Crystal	Space group	Theory	Atomic volume [Å^3/atom]
BaScPt2Zn	I-4m2, #119	HSE06	22.5
TiNbGe2As2	P4mm, #99	HSE06	16.5